## NbVN2 in Fdd2
PET-OMat-S (machine-learned potential) results
transverse speed of sound in a polycrystal: 5.530 km/s
elastic Debye temperature: 847.5 K

## Ti3Ru4Sb in R-3m
SevenNet-0 (machine-learned potential) results
lowest optical phonon at the zone centre (negative if imaginary): 81.55 cm⁻¹

## C₅N₄ in R3c, no. 161, [11̄00]–[112̄0] shear strain: +2.25%
r2SCAN+D3(BJ) results
energy relative to the unstrained cell: 0.229 meV/atom
shear stress: 0.225 GPa

## intermetallic Ru₇Co in Fm3̄m, no. 225
mBEEF results
computed band gap: 0.0 eV

## ordered Cs₀.₅K₂.₅As in P3m1, no. 156
r2SCAN meta-GGA results
shear modulus (Hill average): 6.19 GPa
Young's modulus (Hill average): 16.19 GPa
elastic constant C11: 24.34 GPa
elastic constant C12: 12.49 GPa
elastic constant C13: 6.22 GPa

## intermetallic FeCo₃Pt₂Ni₂ in P4̄m2, no. 115, under 4 GPa pressure
HISS results
net magnetic moment: 1.5 μB per atom

## calcium iodide (CaI₂) in Pnma, no. 62
r2SCAN+rVV10+SOC results
computed band gap: 3.6 eV
observed: CaI2 (P-3m1): band gap = 6.0 eV

## KTlIn2Cl4 in P2/m
PET-OMat-S (machine-learned potential) results
bulk modulus: 19 GPa